{"compound": "tetragonal ZnMgO2", "space_group": "P-4m2", "system": "(100)-oriented surface, film thickness 8.1 Å", "method": "DFT-LDA", "remark": "doubtful: it includes the strain energy of another functional's geometry", "surface energy [J/m^2]": 1.4}